Calculated properties

We ran r2SCAN+rVV10 on an unsupported 5-cation-layer (111) slab cleaved from ferroelectric o-ZrO2 (Pca21) (polarization along c, NH3 adsorbed on both sides, 1 per side per 46 Å² surface cell) (remark: not checked against measurements; includes the effect of the field from its faces' net charge) and found that its excess normal force per unit width per face along the 7.17 Å cell edge (positive in tension) is 1.94 N/m, its surface excess stress per side of the slab, at right angles to the 7.17 Å cell axis (negative if compressive) is 1.42 N/m and its magnitude of the shear component of the excess stress per face along the 7.17 Å axis is 0.30 N/m.